Calculated properties

[LDA] In2AuPtTi2 in P-6m2, No. 187: density of electronic states g(E) within roughly 0.2 eV on either side of the Fermi level = 0.779 states/eV per atom
[MS2] Pd2MgAs in Fm-3m, No. 225: density of electronic states g(E) within roughly 0.2 eV on either side of the Fermi level = 0.383 states/eV per atom, average electron speed at the Fermi level = 5.906 10⁵ m/s
[r2SCAN] InPt5 in P-62m, No. 189, -1.6% equibiaxial strain in (0001): density of electronic states g(E) within roughly 0.2 eV on either side of the Fermi level = 0.997 states/eV per atom, strain energy = 7.931 meV/atom, mean in-plane stress (negative in compression) = -5.129 GPa
[LDA] AlZr2 in I4/mcm, No. 140, +3% axial strain in the [100] direction: density of electronic states g(E) within roughly 0.2 eV on either side of the Fermi level = 1.208 states/eV per atom
[r2SCAN] Nb4Au in I4/m: density of electronic states g(E) within roughly 0.2 eV on either side of the Fermi level = 0.898 states/eV per atom
[PBEsol] PdMoTi2 in P4/mmm, No. 123: density of electronic states g(E) within roughly 0.2 eV on either side of the Fermi level = 0.683 states/eV per atom, average electron speed at the Fermi level = 3.249 10⁵ m/s, isotropic shear modulus μ (Hill approximation) = 52.23 GPa, Hill Young's modulus E_H = 142.8 GPa, elastic stiffness coefficient c11 = 268.0 GPa, elastic stiffness coefficient c12 = 157.1 GPa
[PBEsol] ZnCu2GeSe3Te in Cm, No. 8, keeping the Cu2CdGeSe3Te lattice: density of electronic states g(E) within roughly 0.2 eV on either side of the Fermi level = 0.097 states/eV per atom
[r2SCAN+SOC] Ti2CN in Pmmn: density of electronic states g(E) within roughly 0.2 eV on either side of the Fermi level = 0.276 states/eV per atom
[SCAN+rVV10] MnAl in Pm-3m, +2% biaxial strain in the (111) plane, other dimensions held: density of electronic states g(E) within roughly 0.2 eV on either side of the Fermi level = 0.512 states/eV per atom, average electron speed at the Fermi level = 5.195 10⁵ m/s, spin polarisation of the electronic states near the Fermi level = -48.55 %, largest on-site spin moment = 3.405 μ_B, strain energy = 13.31 meV/atom, mean in-plane stress (negative in compression) = 6.931 GPa; vs experiment: unstrained MnAl (τ, P4/mmm): ordered moment = 1.94 μB (for Mn)
[LDA] palladium monosilicide (PdSi) in P4/nmm, No. 129: density of electronic states g(E) within roughly 0.2 eV on either side of the Fermi level = 0.235 states/eV per atom, average electron speed at the Fermi level = 7.082 10⁵ m/s
[r2SCAN+rVV10] MgAg2Zn3 in P6/mmm: density of electronic states g(E) within roughly 0.2 eV on either side of the Fermi level = 0.283 states/eV per atom
[PBEsol] Mo2VNb in Fm-3m, No. 225: density of electronic states g(E) within roughly 0.2 eV on either side of the Fermi level = 0.664 states/eV per atom, average electron speed at the Fermi level = 6.855 10⁵ m/s, isotropic shear modulus μ (Hill approximation) = 82.54 GPa, Hill Young's modulus E_H = 221.7 GPa, elastic stiffness coefficient c11 = 399.9 GPa, elastic stiffness coefficient c12 = 152.6 GPa
[vdW-DF-cx] Hf3Si2 in P4/mbm, No. 127, (001) biaxial strain, ε_∥ = +1%, ε_⊥ = 0: density of electronic states g(E) within roughly 0.2 eV on either side of the Fermi level = 0.721 states/eV per atom, strain energy = 3.906 meV/atom, mean in-plane stress (negative in compression) = 3.514 GPa
[PBEsol] HfPtGe in P-62m: density of electronic states g(E) within roughly 0.2 eV on either side of the Fermi level = 0.363 states/eV per atom, ΔE relative to F-43m = 70.53 meV/atom
[vdW-DF3-opt1] Mo5Ta3 in Im-3m, No. 229, keeping the V3Mo5 lattice: density of electronic states g(E) within roughly 0.2 eV on either side of the Fermi level = 0.447 states/eV per atom
[PBEsol] Hf3TiB4 in Pmm2, No. 25: density of electronic states g(E) within roughly 0.2 eV on either side of the Fermi level = 0.600 states/eV per atom, isotropic shear modulus μ (Hill approximation) = 164.3 GPa, Hill Young's modulus E_H = 387.8 GPa, Poisson's ratio (Voigt–Reuss–Hill average) = 0.180, longitudinal wave speed c_L in a polycrystal = 6.266 km s⁻¹, polycrystalline transverse sound velocity = 3.915 km s⁻¹
[PBEsol] Ta2CuSb3 in P-4m2, No. 115, keeping the CuZr2Sb3 lattice: density of electronic states g(E) within roughly 0.2 eV on either side of the Fermi level = 0.600 states/eV per atom
[rev-vdW-DF2] VSn in I4/mmm: density of electronic states g(E) within roughly 0.2 eV on either side of the Fermi level = 0.737 states/eV per atom, average electron speed at the Fermi level = 3.115 10⁵ m/s
[r2SCAN+D3(BJ)] Al3Cu2ZnZr2Sc in Amm2, No. 38: density of electronic states g(E) within roughly 0.2 eV on either side of the Fermi level = 0.339 states/eV per atom
[LDA] ZnPt3CaSr in R3m, No. 160, +1.5% axial strain in the [1-100] direction: density of electronic states g(E) within roughly 0.2 eV on either side of the Fermi level = 0.270 states/eV per atom, strain energy = 2.345 meV/atom, uniaxial stress (tension positive) = 2.690 GPa
[SCAN] Mo3W5 in Cmmm, on the lattice of Ta3W5: density of electronic states g(E) within roughly 0.2 eV on either side of the Fermi level = 0.413 states/eV per atom
[optB88-vdW] SnLaCd in P6_3/mmc, No. 194: density of electronic states g(E) within roughly 0.2 eV on either side of the Fermi level = 0.642 states/eV per atom
[N12] Hf2Ga in I4/mmm: density of electronic states g(E) within roughly 0.2 eV on either side of the Fermi level = 0.443 states/eV per atom, average electron speed at the Fermi level = 5.249 10⁵ m/s
[r2SCAN+SOC] RhRu in Pmmn, No. 59, keeping the RuPt lattice: density of electronic states g(E) within roughly 0.2 eV on either side of the Fermi level = 1.110 states/eV per atom, average electron speed at the Fermi level = 4.543 10⁵ m/s
[HSE06] In2Pt2LaB in P4/mmm, No. 123: density of electronic states g(E) within roughly 0.2 eV on either side of the Fermi level = 0.469 states/eV per atom
[r2SCAN] TaWTe4 in R3m, No. 160: density of electronic states g(E) within roughly 0.2 eV on either side of the Fermi level = 0.473 states/eV per atom
[r2SCAN] WMoRhPt in Pmmm: density of electronic states g(E) within roughly 0.2 eV on either side of the Fermi level = 0.642 states/eV per atom, average electron speed at the Fermi level = 4.770 10⁵ m/s, isotropic shear modulus μ (Hill approximation) = 164.2 GPa, Hill Young's modulus E_H = 418.1 GPa, Poisson's ratio (Voigt–Reuss–Hill average) = 0.273, longitudinal wave speed c_L in a polycrystal = 5.721 km s⁻¹
[LDA] AlCoRu in Cmcm, No. 63, +1.6% equibiaxial strain in (001): density of electronic states g(E) within roughly 0.2 eV on either side of the Fermi level = 1.163 states/eV per atom, spin polarisation of the electronic states near the Fermi level = -31.92 %, largest on-site spin moment = 1.533 μ_B
[r2SCAN] RuCrZrTa in P4mm, No. 99: density of electronic states g(E) within roughly 0.2 eV on either side of the Fermi level = 0.530 states/eV per atom, average electron speed at the Fermi level = 4.442 10⁵ m/s, spin polarisation of the electronic states near the Fermi level = -57.13 %, largest on-site spin moment = 1.313 μ_B
[mBEEF] BiInCdMg in Pmmm, No. 47, -1.6% axial strain in the [001] direction: density of electronic states g(E) within roughly 0.2 eV on either side of the Fermi level = 0.385 states/eV per atom, average electron speed at the Fermi level = 9.810 10⁵ m/s
[WC] GaTa in Cmcm, No. 63: density of electronic states g(E) within roughly 0.2 eV on either side of the Fermi level = 0.230 states/eV per atom, average electron speed at the Fermi level = 4.952 10⁵ m/s
[r2SCAN] CoIrNb in P6_3/mmc, No. 194, external pressure of 8 GPa: density of electronic states g(E) within roughly 0.2 eV on either side of the Fermi level = 0.714 states/eV per atom